lanthanum dicarbide on InAlAs2(001) by r2SCAN with HSE06 band edges (remark: this method failed its lab check) => barrier height Φ_Bn 0.37 eV, barrier height Φ_Bp 0.99 eV
bismuth oxyiodide monolayer supported on aluminum(110) by r2SCAN+rVV10 with HSE06 band edges (remark: this method failed a lab check: a barrier's change between two contacts, against spectra) => barrier height Φ_Bn -0.661 eV
bismuth selenide monolayer supported on titanium disulfide by r2SCAN+rVV10 with HSE06 band edges (remark: this method failed a lab check: a barrier's change between two contacts, against spectra) => barrier height Φ_Bn 0.269 eV
Sb(0001) on LiGaO2(100) (β-NaFeO2 structure) by r2SCAN+rVV10 with HSE06 band edges => barrier height Φ_Bn 1.68 eV
lead(111)/orthorhombic perovskite-type lanthanum indate (010) interface by r2SCAN+rVV10 with HSE06 band edges => barrier height Φ_Bn 1.18 eV
Co2Si on β-Ga2O3(-201) by r2SCAN with HSE06 band edges (remark: this method failed its lab check) => barrier height Φ_Bn 0.06 eV, barrier height Φ_Bp 4.13 eV
cobalt(0001)/berlinite-type aluminum phosphate (10−12) interface by r2SCAN+rVV10 with HSE06 band edges => barrier height Φ_Bn 3.22 eV
bismuth telluride monolayer supported on zinc(10-10) by r2SCAN+rVV10 with HSE06 band edges (remark: this method failed a lab check: a barrier's change between two contacts, against spectra) => barrier height Φ_Bn -0.78 eV, barrier height Φ_Bp 1.218 eV
gallium nitride channel with an a-Sr0.9Tb0.1O1.05 dielectric by r2SCAN with hybrid band edges (remark: a learned potential made the glass; this method failed a lab check: barrier for electrons; 4f levels left out) => conduction band offset (Sr0.9Tb0.1O1.05 relative to GaN) 1.541 eV
amorphous TiO2 on monolayer WS2 by r2SCAN with hybrid band edges (remark: a learned potential made the glass; this method failed its lab check) => conduction band offset (TiO2 relative to WS2) 0.059 eV
holmium on InGaP2(001) by r2SCAN with HSE06 band edges (remark: this method failed a lab check: a barrier's change between two contacts on one III–V crystal; this method failed a lab check: a barrier's change between two nitrides or other such compounds on Si or Ge; 4f levels left out) => barrier height Φ_Bn 0.27 eV, barrier height Φ_Bp 1.46 eV
lead sulfide (100) covered by bismuth(01-12) by r2SCAN+rVV10 with HSE06 band edges (remark: this method failed a lab check: a barrier's change between two metals on one substrate) => barrier height Φ_Bn -0.05 eV
monolayer PbI2 on Hf(0001) by r2SCAN+rVV10 with HSE06 band edges (remark: the sheet didn't stay whole; this method failed a lab check: a barrier's change between two contacts, against spectra) => barrier height Φ_Bn 1.234 eV
gadolinium monosilicide on InAlP2(110) by r2SCAN with HSE06 band edges (remark: this method failed a lab check: a barrier's change between two contacts on one III–V crystal; this method failed a lab check: a barrier's change between two nitrides or other such compounds on Si or Ge; 4f levels left out) => barrier height Φ_Bn 1.02 eV, barrier height Φ_Bp 1.21 eV
potassium magnesium hydride (100) covered by ZrPtGe(100) by r2SCAN+rVV10 with HSE06 band edges (remark: this method failed a lab check: a barrier's change between two metals on one substrate) => barrier height Φ_Bn 0.20 eV, barrier height Φ_Bp 3.42 eV
bismuth oxychloride monolayer supported on gold(111) by r2SCAN+rVV10 with HSE06 band edges (remark: this method failed a lab check: a barrier's change between two contacts, against spectra) => barrier height Φ_Bn 0.02 eV
bismuth oxychloride monolayer supported on hafnium ditelluride by r2SCAN+rVV10 with HSE06 band edges (remark: this method failed a lab check: a barrier's change between two contacts, against spectra) => barrier height Φ_Bn 0.079 eV
rhenium(0001)/γ-LiAlO2-type lithium aluminate (100) interface by r2SCAN+rVV10 with HSE06 band edges => barrier height Φ_Bn 2.74 eV
bismuth telluride monolayer supported on palladium(100) by r2SCAN+rVV10 with HSE06 band edges (remark: the sheet didn't stay whole; this method failed a lab check: a barrier's change between two contacts, against spectra) => barrier height Φ_Bn -0.557 eV, barrier height Φ_Bp 0.995 eV
4H-SiC channel with an a-AlO0.6N0.6 dielectric by r2SCAN with hybrid band edges (remark: a learned potential made the glass; this method failed a lab check: barrier for electrons) => conduction band offset (AlO0.6N0.6 relative to 4H-SiC) 0.449 eV
Pm-3m NbO(100) on C2/m BiS2(10-1) by r2SCAN+rVV10 with HSE06 band edges (remark: this method failed a lab check: a barrier's change between two metals on one substrate) => barrier height Φ_Bn 0.11 eV, barrier height Φ_Bp 1.12 eV
monolayer Bi2Te3 on W(110) by r2SCAN+rVV10 with HSE06 band edges (remark: the sheet didn't stay whole; this method failed a lab check: a barrier's change between two contacts, against spectra) => barrier height Φ_Bn -0.272 eV, barrier height Φ_Bp 0.71 eV
Ir(001) on SiO2(111) (α-cristobalite structure) by r2SCAN+rVV10 with HSE06 band edges => barrier height Φ_Bn 5.00 eV
bismuth phosphate (0001) covered by Sr3SnO(111) by r2SCAN+rVV10 with HSE06 band edges (remark: this method failed a lab check: a barrier's change between two metals on one substrate) => barrier height Φ_Bn 1.35 eV
Ge4As2Te7(0001) covered by holmium monotelluride (100) by r2SCAN+rVV10 with HSE06 band edges (remark: this method failed a lab check: a barrier's change between two metals on one substrate; 4f levels left out) => barrier height Φ_Bn -0.18 eV
LaIr5 on 4H-SiC(0001) by r2SCAN with HSE06 band edges (remark: this method failed its lab check) => barrier height Φ_Bn 2.02 eV, barrier height Φ_Bp 1.12 eV
Nb on InGaP2(001) by r2SCAN with HSE06 band edges (remark: this method failed a lab check: a barrier's change between two contacts on one III–V crystal; this method failed a lab check: a barrier's change between two nitrides or other such compounds on Si or Ge) => barrier height Φ_Bn 0.85 eV, barrier height Φ_Bp 0.88 eV
PdCu on InGaP2(110) by r2SCAN with HSE06 band edges (remark: this method failed its lab check) => barrier height Φ_Bn 0.98 eV, barrier height Φ_Bp 0.76 eV
Pm-3m Fe4N(100) on Cmc21 Bi2GeO5(100) by r2SCAN+rVV10 with HSE06 band edges (remark: this method failed a lab check: a barrier's change between two metals on one substrate) => barrier height Φ_Bn 1.09 eV
monolayer PbI2 on HfN(100) by r2SCAN+rVV10 with HSE06 band edges (remark: the sheet didn't stay whole; this method failed a lab check: a barrier's change between two contacts, against spectra) => barrier height Φ_Bn 0.141 eV
Bi2Se3O10(110) covered by yttrium monosilicide (010) by r2SCAN+rVV10 with HSE06 band edges (remark: this method failed a lab check: a barrier's change between two metals on one substrate) => barrier height Φ_Bn 0.73 eV
indium oxide (100) covered by δ-NbN(100) by r2SCAN+rVV10 with HSE06 band edges (remark: this method failed a lab check: a barrier's change between two metals on one substrate) => barrier height Φ_Bn -0.32 eV, barrier height Φ_Bp 2.92 eV